| compound | symmetry | theory | incompressibility [GPa] |
|---|---|---|---|
| Cs4VSe4 | P42/nmc | r²SCAN | 16 |
| MgAlZr6N8 | P3m1 | PBEsol | 229 |
| α-silver antimony sulfide | C2/c | r2SCAN+rVV10 | 32 |
| Pt3As2Se9 | P31m | r2SCAN+D4 | 30 |
| La2GeTe | R-3m | r2SCAN+rVV10 | 57 |
| Lu3InO6 | R-3 | r²SCAN | 165 |
| lutetium tritelluride | Cmcm | r2SCAN+D4 | 45 |
| Sr4Ir6O19 | I23 | r²SCAN | 112 |
| BaCu9Zn4 | I4/mcm | r²SCAN | 101 |
| Sn2OIF | Ama2 | r²SCAN | 19 |
| CsBa2Pd2Si15 | Imma | r²SCAN | 76 |
| Sr9Mg4AgBi9 | Pmc21 | r2SCAN+rVV10 | 35 |